Simulation summary

With rev-vdW-DF2 with spin-orbit coupling, we obtain for a 4-layer stack of MoSe2 in AbA BcB CaC AbA stacking (sites lettered from the bottom, anions in capitals, doped by two symmetric gates, carriers at 300 K, atoms held fixed) (remark: not checked against measurements) a carrier density in layer 1 from the bottom normalized to the total of 3×10¹³ holes/cm² of 0.12, a carrier density in layer 2 from the bottom normalized to the total of 3×10¹³ holes/cm² of 0.26, a carrier density in layer 3 from the bottom normalized to the total of 3×10¹³ holes/cm² of 0.35, a carrier density in layer 4 from the bottom normalized to the total of 3×10¹³ holes/cm² of 0.27, a carrier density in layer 1 from the bottom normalized to the total of 1×10¹³ holes/cm² of 0.05 and a carrier density in layer 2 from the bottom normalized to the total of 1×10¹³ holes/cm² of 0.25.
With r2SCAN+rVV10, we obtain for H-covered Ir(100) at a coverage of 10.2 H atoms/nm², starting from the clean surface (1.18 nm² cell) (remark: this method missed its lab check on level shifts) a Φ of 5.65 eV and a modification-induced work function change, ΔΦ of -0.09 eV.
Calculations on gaseous P(OMe) (name: methoxophosphorus) with r2SCAN-D4//ωB97X-D3(BJ) (remark: the singlet is spin-contaminated, so the true gap is probably about twice this) yield an electronic energy difference (singlet minus triplet) of 0.25 eV.
Calculations on cubic La3TlC [Pm-3m] (r2SCAN structure) with HSE06 yield a ballistic conductance per unit area across the (001) plane of 0.153 ×10¹⁵ S/m², a ballistic conductance per unit area across the (110) plane of 0.152 ×10¹⁵ S/m² and a ballistic conductance per unit area across the (111) plane of 0.153 ×10¹⁵ S/m².